{"formula": "Cl6 Mg1 Zn2", "sg": "C2/m", "case": "-2.25% (001) biaxial strain, out-of-plane dimension fixed", "xc": "rVV10", "remark": "doubtful", "directional harmonic mean hole mass ⟨1/mh*⟩⁻¹ [m_0]": 1.386}
{"formula": "Bi4 Ti1 Zr3", "sg": "P3m1", "xc": "DFT (PBEsol)", "softest optical mode frequency at q = 0 (negative if unstable) [cm⁻¹]": 66.43}